First-principles data

Formula & Space group & System & Theory & Density of states within about 0.2 eV of the Fermi energy [states/eV per atom] \\
\hline
β-strontium disilicide & I41/amd & +3% (110) biaxial strain & rSCAN & 0.315 \\